{"compound": "orthorhombic intermetallic Zr5Pd6Sn9", "space_group": "P2221", "method": "r²SCAN", "D_calc [g cm⁻³]": 8.15, "atomisation energy per atom [eV per atom]": 4.79, "DOS at the Fermi level [per eV per atom]": 0.101}
{"compound": "monoclinic ytterbium lutetium niobium oxide Yb2LuNbO6", "space_group": "P21/c", "method": "DD-RSH-CAM with spin-orbit coupling", "computed energy gap [eV]": 1.8}